Computed values

compound, space group, system, functional, result
Ga3V2As3, R32, -, GGA-PBE, density of states N(E) averaged over approximately E_F ± 0.2 eV 0.606 states/eV per atom; electron spin polarization in an energy window around E_F 31.00 %; maximum spin magnetic moment on a single atom 0.783 μB
Pt3SeS5, P3m1, "ε_biax = +3% in the (0001) plane, all other strains zero", rev-vdW-DF2, mean nearest-neighbour distance 2.453 Å; shortest Pt nearest-neighbour distance 2.441 Å; longest Pt–neighbour distance in the first coordination sphere 2.515 Å